We ran HISS on V_O with added N near the a-HfO2/a-SiO2 interface (model 2) (within non-crystalline HfO2, 0.3 Å from interface no. 1) (remark: one site in one model; the glass itself may hold the carrier; the passivant doesn't stay bonded at the defect; includes a wider rearrangement of the stack; its depth differs with its charge; the same calculation in HSE06 missed its lab check) and found that its transition level above valence band of amorphous HfO2 (+5/+4) is 0.97 eV. We ran TASK on interstitial O near the interface of amorphous HfO2 on amorphous Al2O3 (5.5 Å into the amorphous Al2O3 from interface 1, bonded to 1 Al + 1 O at charge +1, bonded to 3 Al at charge -2) (remark: one site in one model; the glass itself may hold the carrier; the same calculation in HSE06 missed its lab check) and found that its transition level above valence band of amorphous HfO2 (+1/0) is 0.31 eV. We ran HSE06+D3(BJ) on W substituting for Hf near the interface of amorphous HfO2 on single-layer WSe2 (d = 5.9 Å from interface 1 into a-HfO2, local coordination 7 × O) (remark: one site in one model; this method missed its lab check) and found that its transition level above valence band of amorphous HfO2 (+1/0) is 2.93 eV and its transition level below conduction band of amorphous HfO2 (+1/0) is 2.62 eV.